First-principles data

With r2SCAN+rVV10, we obtain for the short-circuited W(110)/Pca2_1-Hf₀.₅Zr₀.₅O₂(001)/W(110) heterostructure (8 cation planes thick, ordered alloy, bcc W strained to fit the film, abrupt single-domain model, polarization counted from cubic fluorite, with Y in place of all the outermost cations and 1/2 O removed for each outermost cation at its top interface, polarized toward the top interface, planes counted from the interface that the polarization points away from) (remark: not checked against measurements) a mean cation Bader charge in cation plane 1 of 2.43 e, a mean cation Bader charge in cation plane 2 of 2.67 e, a mean cation Bader charge in cation plane 3 of 2.67 e, a mean cation Bader charge in cation plane 4 of 2.67 e, a mean cation Bader charge in cation plane 5 of 2.67 e and a mean cation Bader charge in cation plane 6 of 2.67 e.

With r2SCAN+rVV10, we obtain for the short-circuited Ru(0001)/Pca2_1-Hf₀.₅Zr₀.₅O₂(111)/Ru(0001) heterostructure (6 cation planes thick, ordered alloy, hcp Ru strained to fit the film, abrupt single-domain model, polarization counted from cubic fluorite, with 1/2 O added for each outermost cation at its top interface, polarized away from the top interface, planes counted from the interface that the polarization points away from) (remark: not checked against measurements) a mean cation Bader charge in cation plane 1 of 2.64 e, a mean cation Bader charge in cation plane 2 of 2.68 e, a mean cation Bader charge in cation plane 3 of 2.67 e, a mean cation Bader charge in cation plane 4 of 2.67 e, a mean cation Bader charge in cation plane 5 of 2.67 e and a mean cation Bader charge in cation plane 6 of 2.53 e.

With r2SCAN+rVV10, we obtain for a wurtzite-phase Al₀.₇₅Sc₀.₂₅N (0001) layer between two grounded Hf (0001) contacts (8 cation planes thick, ordered alloy with zigzag chains of the rarer cation, hcp Hf strained to fit the film, single domain, planes counted from the interface that the polarization points away from) (remark: not checked against measurements; an interface reacted) a mean cation Bader charge in cation plane 1 of 1.15 e, a mean cation Bader charge in cation plane 2 of 2.24 e, a mean cation Bader charge in cation plane 3 of 2.26 e, a mean cation Bader charge in cation plane 4 of 2.26 e, a mean cation Bader charge in cation plane 5 of 2.26 e and a mean cation Bader charge in cation plane 6 of 2.26 e.

Calculations on a slab of Pca2_1 ZrO₂(111) in contact on both sides with the (111) surface of short-circuited iridium electrodes (6 cation planes thick, fcc Ir strained to fit the film, abrupt single-domain model, polarization counted from cubic fluorite, planes counted from the interface that the polarization points away from) with r2SCAN+rVV10 (remark: not checked against measurements) yield a mean cation Bader charge in cation plane 1 of 2.61 e, a mean cation Bader charge in cation plane 2 of 2.68 e, a mean cation Bader charge in cation plane 3 of 2.68 e, a mean cation Bader charge in cation plane 4 of 2.68 e, a mean cation Bader charge in cation plane 5 of 2.68 e and a mean cation Bader charge in cation plane 6 of 2.55 e.